Calculated properties

HSE06 on r²SCAN geometries predicts that an H atom (neighbours In at 1.73 Å (which has 4 O); nearest O at 2.69 and 2.83 Å) at an O vacancy holding two H (charge 0; as two H on metals; the missing O was bonded to 3 In and 1 Ga; nearest metals Ga at 1.8 Å, In at 2.3 Å, In at 2.4 Å, In at 2.5 Å and In at 3.6 Å) in amorphous In-Ga-Zn oxide (In:Ga:Zn = 10:1:1) (remark: such values missed their lab check, which had only other elements; a learned potential made the glass; includes a lasting rearrangement of the glass) has a ²H NMR quadrupolar coupling parameter C_Q of 0.059 MHz and an EFG asymmetry parameter η of 0.02.

HSE06 on r²SCAN geometries predicts that an H atom (of a hydroxyl; nearest O at 0.984 and 1.72 Å; its O has Ga at 1.91 Å (which has 5 O), Zn at 1.93 Å (4 O)) at interstitial H (charge +1; as a hydroxyl; nearest metals Ga at 2.4 Å, Ga at 2.5 Å, Zn at 2.5 Å, Ga at 2.6 Å and Ga at 3.4 Å) in amorphous gallium zinc oxide with an atomic Ga:Zn ratio of 2:1 (remark: such values missed their lab check, which had only other elements; a learned potential made the glass; includes a lasting rearrangement of the glass) has a ²H NMR quadrupolar coupling parameter C_Q of 0.230 MHz and an EFG asymmetry parameter η of 0.04.

r²SCAN gives an H atom (of a hydroxyl; nearest O at 0.971 and 2.14 Å; its O has Ga at 2.03 Å (which has 5 O), Ga at 2.10 Å (5 O), In at 2.31 Å (6 O)) at interstitial H (charge +1; as a hydroxyl; nearest metals Ga at 2.5 Å, In at 2.6 Å, Ga at 2.6 Å, Ga at 2.7 Å and In at 2.8 Å) in amorphous In-Ga oxide (In:Ga = 1:1) (remark: such values missed their lab check, which had only other elements; a learned potential made the glass; includes a lasting rearrangement of the glass) a ²H NMR quadrupolar coupling parameter C_Q of 0.274 MHz and an EFG asymmetry parameter η of 0.04.

HSE06 on r²SCAN geometries predicts that an H atom (of a hydroxyl; nearest O at 0.970 and 2.51 Å; its O has Ga at 1.95 Å (which has 3 O), Zn at 2.05 Å (4 O)) at interstitial H (charge -1; as a hydroxyl; nearest metals Ga at 2.5 Å, Zn at 2.6 Å, Zn at 2.7 Å, Ga at 2.7 Å and Ga at 3.6 Å) in amorphous Ga-Zn oxide (Ga:Zn = 1:1) (remark: such values missed their lab check, which had only other elements; a learned potential made the glass; metals trap two of the electrons; includes a lasting rearrangement of the glass) has a ²H NMR quadrupolar coupling parameter C_Q of 0.291 MHz and an EFG asymmetry parameter η of 0.05.

LAK on r²SCAN geometries predicts that an H atom (of a hydroxyl; nearest O at 1.089 and 1.32 Å; its O has Ga at 1.82 Å (which has 4 O), Ga at 1.85 Å (4 O)) at an O vacancy with two H 2.7 and 4.2 Å away (charge +2; as one H on metal and a hydroxyl; the missing O was bonded to 3 Ga; the metals nearest to the vacant site are Ga at 2.0 Å, Ga at 2.1 Å, Ga at 2.4 Å, Ga at 2.8 Å and Ga at 3.4 Å) in amorphous gallium zinc oxide with an atomic Ga:Zn ratio of 5:1 (remark: such values missed their lab check, which had only other elements; a learned potential made the glass) has a ²H NMR quadrupolar coupling parameter C_Q of 0.070 MHz and an EFG asymmetry parameter η of 0.36.

HSE06 on r²SCAN geometries predicts that an H atom (of a hydroxyl; nearest O at 0.986 and 1.74 Å; its O has Zn at 1.99 Å (which has 4 O), Zn at 2.03 Å (4 O), Zn at 2.12 Å (6 O)) at interstitial H (charge +1; as a hydroxyl; nearest metals Zn at 2.3 Å, Zn at 2.4 Å, In at 2.5 Å, Zn at 2.5 Å and Zn at 2.6 Å) in amorphous In-Zn oxide (In:Zn = 1:2) (remark: such values missed their lab check, which had only other elements; a learned potential made the glass) has a ²H NMR quadrupolar coupling parameter C_Q of 0.224 MHz and an EFG asymmetry parameter η of 0.05.

LAK on r²SCAN geometries predicts that an H atom (of a hydroxyl; nearest O at 0.988 and 2.45 Å; its O has Zn at 1.98 Å (which has 4 O), In at 2.27 Å (5 O), In at 2.31 Å (5 O); H at 1.59 Å) at two interstitial H from a split H2 (charge 0; as one H on metal and a hydroxyl; the metals nearest to either H are Zn at 1.6 Å, Zn at 2.5 Å, In at 2.6 Å, In at 2.6 Å and In at 2.8 Å) in amorphous 1:1:2 indium-gallium-zinc oxide (remark: such values missed their lab check, which had only other elements; a learned potential made the glass) has a ²H NMR quadrupolar coupling parameter C_Q of 0.223 MHz and an EFG asymmetry parameter η of 0.02.

r²SCAN gives an H atom (neighbours In at 1.72 Å (which has 5 O); nearest O at 2.35 and 2.82 Å) at an O vacancy with one H 3.2 Å away (charge -1; as H on metal; the missing O was bonded to 2 In, 1 Ga and 1 Zn; the metals nearest to the vacant site are Ga at 1.5 Å, In at 1.9 Å, In at 2.1 Å, Ga at 3.7 Å and In at 3.8 Å) in amorphous 4:1:1 indium-gallium-zinc oxide (remark: such values missed their lab check, which had only other elements; a learned potential made the glass; it may ionize in a larger cell; metals trap two of the electrons, and in HSE06 such forms are almost never as stable as charge +1; includes a lasting rearrangement of the glass) a ²H NMR quadrupolar coupling parameter C_Q of 0.066 MHz and an EFG asymmetry parameter η of 0.03.